First-principles data

ZnGa2O4 (space group Imma), F on O's site, site 8h at 0 0.01 0.24 by r2SCAN with HSE06 band edges → (+1/0) thermodynamic transition level above the valence band edge 3.34 eV, (+1/0) thermodynamic transition level below the conduction band edge 0.03 eV